substitutional Mo impurity at a lattice site 2.2 Å beneath the (111) surface of Ir by r2SCAN+rVV10 on rescaled rev-vdW-DF2 geometries (remark: the same calculation in rev-vdW-DF2 missed its lab check on pure metals) → substitution energy (Mo taken from solid Mo, Ir returned to solid Ir) -1.82 eV, segregation energy (from the like site 4.4 Å deep, negative if this site is favored) -0.50 eV
substitutional Pd impurity at a lattice site 4.2 Å beneath the (0001) surface of Ru by r2SCAN+rVV10 on rescaled rev-vdW-DF2 geometries (remark: the same calculation in rev-vdW-DF2 missed its lab check on pure metals) → substitution energy (Pd taken from solid Pd, Ru returned to solid Ru) 0.47 eV
Pt in place of one W atom in the top plane of the W(100) surface by BEEF-vdW on rescaled rev-vdW-DF2 geometries (remark: the same calculation in rev-vdW-DF2 missed its lab check on pure metals) → substitution energy (Pt taken from solid Pt, W returned to solid W) -1.53 eV, segregation energy (from the like site 4.6 Å deep, negative if this site is favored) -2.38 eV
single Ti-for-Ni substitution (site depth 4.4 Å) in Ni-terminated δ-Ni2Si(100), lattice parameters b < a < c by RPBE on rescaled rev-vdW-DF2 geometries (remark: the same calculation in rev-vdW-DF2 missed its lab check on pure metals; the clean slab may be magnetic) → substitution energy (Ti taken from solid Ti, Ni returned to ferromagnetic solid Ni) 0.11 eV
In_Ru in RuAl(100) (Al-terminated, site depth 4.3 Å) by BEEF-vdW on rescaled rev-vdW-DF2 geometries (remark: the same calculation in rev-vdW-DF2 missed its lab check on pure metals) → substitution energy (In taken from gaseous InH3 minus 3/2 H2, Ru returned to solid Ru) -0.76 eV
Zn_Al in NiAl(110) (Al/Ni-terminated, site depth 2.1 Å) by r2SCAN+rVV10 on rescaled rev-vdW-DF2 geometries (remark: the same calculation in rev-vdW-DF2 missed its lab check on pure metals) → substitution energy (Zn taken from solid Zn, Al returned to solid Al) 0.93 eV, segregation energy (from the like site 4.2 Å deep, negative if this site is favored) 0.11 eV
one Ag solute atom at a top-plane substitutional site of the Mo(321) stepped surface by r2SCAN+rVV10 on rescaled rev-vdW-DF2 geometries (remark: the same calculation in rev-vdW-DF2 missed its lab check on pure metals) → substitution energy (Ag taken from solid Ag, Mo returned to solid Mo) -0.13 eV, segregation energy (from the like site 4.0 Å deep, negative if this site is favored) -2.11 eV
substitutional Ti at a top-layer Al site of the Al-terminated Al3Ti(110) surface by BEEF-vdW on rescaled rev-vdW-DF2 geometries (remark: the same calculation in rev-vdW-DF2 missed its lab check on pure metals) → substitution energy (Ti taken from solid Ti, Al returned to solid Al) 1.08 eV, segregation energy (from the like site 5.4 Å deep, negative if this site is favored) 0.29 eV
substitutional Hf impurity at a lattice site 3.9 Å beneath the (100) surface of Pd by RPBE on rescaled rev-vdW-DF2 geometries (remark: the same calculation in rev-vdW-DF2 missed its lab check on pure metals) → substitution energy (Hf taken from solid Hf, Pd returned to solid Pd) -4.03 eV
Mo in place of one Ni atom 0.5 Å below the Ni/Si-terminated NiSi(111) surface, axes b < a < c by BEEF-vdW on rescaled rev-vdW-DF2 geometries (remark: the same calculation in rev-vdW-DF2 missed its lab check on pure metals) → substitution energy (Mo taken from solid Mo, Ni returned to ferromagnetic solid Ni) 1.58 eV, segregation energy (from the like site 4.0 Å deep, negative if this site is favored) 0.28 eV
Ta in place of one Rh atom 5.2 Å below the Rh(110) surface by r2SCAN+rVV10 on rescaled rev-vdW-DF2 geometries (remark: the same calculation in rev-vdW-DF2 missed its lab check on pure metals) → substitution energy (Ta taken from solid Ta, Rh returned to solid Rh) -2.23 eV
substitutional B on one Si site 3.1 Å below the Si-terminated PtSi(011) surface, lattice parameters b < a < c by rev-vdW-DF2 (remark: this method missed its lab check on pure metals) → substitution energy (B taken from gaseous BH3 minus 3/2 H2, Si returned to solid Si) 0.22 eV, segregation energy (from the like site 5.1 Å deep, negative if this site is favored) -0.10 eV
Ag_Co in CoSi2(111) (Si-terminated, site depth 0.7 Å), Ag does not stay on-site when relaxed by rev-vdW-DF2 (remark: this method missed its lab check on pure metals; the thin clean slab is slightly more stable with its upper planes slid) → substitution energy (Ag taken from solid Ag, Co returned to ferromagnetic solid Co) 1.71 eV, segregation energy (from the like site 3.8 Å deep, negative if this site is favored) -1.13 eV
B-for-Ru substitution in amorphous Ru50Ta50, sample mean, one value per site by PBEsol on r2SCAN geometries (remark: not checked against measurements; a learned potential made the glass; only 2 sites gave a value) → substitution energy (against bulk B and bulk Ru) 0.17 eV
Si in place of one Cu atom 5.4 Å below the Cu(100) surface by BEEF-vdW on rescaled rev-vdW-DF2 geometries (remark: the same calculation in rev-vdW-DF2 missed its lab check on pure metals) → substitution energy (Si taken from solid Si, Cu returned to solid Cu) -0.20 eV
substitutional Ag at the Al site 2.7 Å below the Al-terminated γ-TiAl(110) surface, indices given with respect to the four-atom unit cell by RPBE on rescaled rev-vdW-DF2 geometries (remark: the same calculation in rev-vdW-DF2 missed its lab check on pure metals) → substitution energy (Ag taken from solid Ag, Al returned to solid Al) 0.88 eV, segregation energy (from the like site 5.5 Å deep, negative if this site is favored) -0.08 eV